{"compound": "a-SiO₂ (free OH areal density 1.4 nm⁻²)", "system": "one impact of a neutral 25 eV Cl atom, normal incidence, impact line 0.34 Å from an O atom 0.6 Å below the top and 1.46 Å from a Si atom 1.2 Å below the top, slab at 0 K, at peak force on the projectile", "method": "RPBE on r2SCAN geometries", "remark": "not checked against measurements; one trajectory, not a mean; a learned potential made the glass", "P.E. w.r.t. the resting slab and a non-interacting projectile [eV]": 8.89}
{"compound": "rearranged form of bare monoclinic HfO2(001)", "system": "one impact of a neutral 25 eV Ar atom, incident along the normal, on a line that passes 1.65 Å from O 0.1 Å below the top and 1.17 Å from O 1.7 Å below the top, slab at 0 K, at the moment of the greatest force on the projectile", "method": "r2SCAN+rVV10 on r2SCAN geometries", "remark": "not checked against measurements; one trajectory, not a mean", "P.E. w.r.t. the resting slab and a non-interacting projectile [eV]": 7.47}
{"compound": "adsorbate-free amorphous InGaZnO₄", "system": "one impact of a neutral 5 eV F atom, θ = 0°, aim point 0.1 Å from the topmost In atom, impact parameters 1.69 Å to O at the top and 0.10 Å to In at 1.2 Å below the top, T = 0 K, at peak force on the projectile", "method": "PBEsol on r2SCAN geometries", "remark": "not checked against measurements; one trajectory, not a mean; a learned potential made the glass", "P.E. w.r.t. the resting slab and a non-interacting projectile [eV]": 3.11}
{"compound": "Si(111)-H (one H per top Si atom) with Br substituted for H at 7.8 nm⁻²", "system": "one impact of a neutral 25 eV Ar atom, at the instant of maximum force on the projectile, normal incidence onto a 0 K slab, aimed 0.1 Å from the highest Si, flight line 0.10 Å from Br (2.2 Å above the top) and 0.10 Å from Si (at the top)", "method": "r2SCAN+rVV10 on r2SCAN geometries", "remark": "not checked against measurements; one trajectory, not a mean", "P.E. w.r.t. the resting slab and a non-interacting projectile [eV]": 17.68}
{"compound": "Cu(111) with 9.1 nm⁻² of Cl added to the clean surface", "system": "one impact of a neutral 15 eV Ar atom, incident along the normal, aimed at a point 0.1 Å from the highest atom, which is Cl, on a line that passes 0.11 Å from Cl 1.6 Å above the top and 1.10 Å from Cu 0.4 Å below the top, slab at 0 K, at the moment of the greatest force on the projectile", "method": "DFT (r2SCAN)", "remark": "not checked against measurements; one trajectory, not a mean", "P.E. w.r.t. the resting slab and a non-interacting projectile [eV]": 7.97}